When NiAs-type BaO (space group P63/mmc) (+1% biaxial strain in the (0001) plane) is calculated with r2SCAN, the volume is 21 Å³/atom.